Simulation summary

## tungsten tetraboride (WB4) (#71)
r²SCAN results
electronic DOS in a window of about ±0.4 eV centered on the Fermi energy: 0.088 states/eV per atom
VRH shear modulus G: 262.2 GPa
isotropic Young's modulus in the Voigt–Reuss–Hill (VRH) scheme: 609.3 GPa
isotropic Poisson ratio (VRH): 0.162
longitudinal acoustic velocity (polycrystalline average): 8.576 km s⁻¹
transverse sound velocity v_t of the polycrystalline aggregate: 5.447 km s⁻¹

## Zr3Ta4C7 (#1), neutral vacancy on the C sublattice (site 3 of 7), 42-atom simulation cell
r²SCAN+SOC results
electronic DOS in a window of about ±0.4 eV centered on the Fermi energy: 0.242 states/eV per atom

## Sr3Pd7Ag2 (#12)
HSE results
electronic DOS in a window of about ±0.4 eV centered on the Fermi energy: 0.231 states/eV per atom

## 1T-silicon ditelluride (#164), substitutional Ti on the Si site, 1 out of 9
OFR2 results
electronic DOS in a window of about ±0.4 eV centered on the Fermi energy: 0.481 states/eV per atom